Computed values

## Si on Ga's site with added H near the interface of pseudomorphic Al0.25Ga0.75N on GaN(0001), interface 1 (Al0.25Ga0.75N on Ga-polar GaN(0001)), 3.6 Å into the GaN
r2SCAN results
remark: one site in one model; not checked against measurements
binding energy (positive if bound) relative to interstitial H 5.3 Å into the GaN (Fermi level at the CBM of GaN): 0.64 eV